Calculated properties

monoclinic Mo₃Ta in C2/m was studied in PBEsol (remark: doubtful: it relaxed to a cell whose proportions differ from the given one's by over 8%), where its average DOS within approximately ±0.2 eV of the Fermi level equals 0.455 states/eV per atom. triclinic AgNaCl₆ in P1̄ was studied in r²SCAN+D3(BJ), where its theoretical maximum gap around the Fermi energy equals 1.756 eV and its theoretical HOMO-LUMO energy gap ΔE_HL equals 0.784 eV. An Y-for-Sr substitution (8-fold site) in orthorhombic HfSrO₃ in Cmcm (1 out of 8) was studied in PET-OMat-S+D3(BJ) (machine-learned potential), where its energy of substitution equals 0.27 eV. Within MACE-MPA-0 (machine-learned potential), a neutral Ga-on-Pd antisite (13-fold site) in Pd4GaAl3 in R3 (32-atom cell, from the pure elements) is found to have a defect formation enthalpy ΔH_f of 1.75 eV. A Sb-for-Te substitution (site 3 of 3) in monoclinic Ga₄In₄Se₅Te₃ in Pm (1 out of 6) was studied in r²SCAN+D3(BJ) (remark: doubtful: the k-mesh, or the interpolation on it, may be too coarse), where its theoretical maximum gap around the Fermi energy equals 0.785 eV. Ca4AuSnN2 in Amm2 was studied in r²SCAN+D3(BJ), where its average DOS within approximately ±0.2 eV of the Fermi level equals 0.234 states/eV per atom. A neutral Hf self-interstitial in orthorhombic Hf₅Sb₃ in Fmmm (32-atom host supercell) was studied in optPBE-vdW, where its average DOS within approximately ±0.4 eV of the Fermi level equals 0.584 states/eV per atom. A neutral Sb-on-Ni antisite in half-Heusler NiTmSb (24-atom host supercell) was studied in HSE06, where its average DOS within approximately ±0.4 eV of the Fermi level equals 0.356 states/eV per atom, its spin polarisation near the Fermi level equals -11.53 % and its maximum local spin moment equals 2.002 μ_B. δ-SrSiO₃ was studied in SevenNet-l3i5+D3(BJ) (machine-learned potential), where its enthalpy of formation equals -3.09 eV/atom. In experiments on SrSiO3 (C2/c), the formation enthalpy is -3.3868 eV/atom (298 K). orthorhombic MoW₃Si₈ in Cmmm was studied in LAK (remark: doubtful: it includes the strain energy of another functional's geometry), where its enthalpy of formation equals -0.25 eV/atom. Within HISS, tetragonal Cr₅V₃ in P4/mmm is found to have an average DOS within approximately ±0.2 eV of the Fermi level of 0.476 states/eV per atom. A neutral Ti-on-Nb antisite in trigonal Ru₆Nb₂TaTi₃ in P3̄m1 (36-atom host supercell) was studied in PBEsol, where its average DOS within approximately ±0.4 eV of the Fermi level equals 1.034 states/eV per atom. Within PBEsol+D3(BJ), monoclinic Al₄GaInN₂P₄ in Cm is found to have a cell volume per atom of 17.0 Å^3/atom. A neutral In vacancy (site 4 of 4) in In8As7Sb in R3 (32-atom cell, from the pure elements) was studied in PBEsol, where its defect formation enthalpy ΔH_f equals 1.66 eV. Within GAM, a neutral O vacancy in cubic W₄BaO₁₂ in Im3̄m (34-atom host supercell) is found to have an average DOS within approximately ±0.4 eV of the Fermi level of 0.260 states/eV per atom. tetragonal ZnZr₄Sb (101) in P4/mcc (d_slab = 4.3 Å) was studied in PET-MAD-S 1.6 (machine-learned potential), where its surface formation energy equals 1.43 J/m^2.